compound  symmetry  functional  formation enthalpy [eV atom⁻¹]
ScZrCo2Si2  Pmn2_1  r2SCAN meta-GGA  -0.81
Tl2Ag2GeS4  C222  r2SCAN meta-GGA  -0.33
LaNi8P2  C2/m  r2SCAN meta-GGA  -0.49
Co16Al15B  P2/c  r2SCAN meta-GGA  -0.47
Ca2Mg2RuO2  I4/mmm  r²SCAN+rVV10  -1.79
NiAu26HgTl14As4P24  Pm  r2SCAN meta-GGA  -0.16
TbScBr3  Pbam  r²SCAN+rVV10  -1.69
Y2V2Si3O12  I4_1/acd  r²SCAN+U  -3.21
Cs2PbS3  C2/m  r2SCAN meta-GGA  -0.94
Ni4GeO6  Pmma  HSE06 hybrid DFT  -1.54
La2GeTe  R-3m  HSE06 hybrid DFT  -1.48
Y5Ni10Cu2  Imm2  r2SCAN meta-GGA  -0.32
BaCH4  Pnma  r2SCAN meta-GGA  -0.32
IrSiAsP  P2_1/c  r2SCAN meta-GGA  -0.53
beta-NaFeO2-type cadmium germanium nitride  -  r2SCAN meta-GGA  -0.11
Mg6Pt5Zn  P2/m  r2SCAN meta-GGA  -0.80
BaMn2As2  I4/mmm  r²SCAN+rVV10  -1.00
Ta3Mo3N4  P4mm  r²SCAN+rVV10  -0.93
LaSiO3  P21/c  r2SCAN meta-GGA  -3.32
Cs2LiCuMg2Te4  C222  r²SCAN+rVV10  -1.08
Hf4Zr3SbO16  P1  r2SCAN meta-GGA  -3.43
TaAgAl  P4/nmm  r2SCAN meta-GGA  -0.15
Nb12SnSi5C6  P-62m  r2SCAN meta-GGA  -0.57
Mg3Te2Se  Cc  HSEsol  -1.14